Computed values

We ran v2-sregTM on Pt3Rh(111) [Pm-3m, no. 221] (film 4.5 angstroms in thickness) and found that its workfunction is 5.59 eV.

We ran PBEsol on Ni3Ti3GeSi2(10-10) [P-62m, no. 189] (film 5.3 angstroms in thickness) and found that its workfunction is 3.67 eV.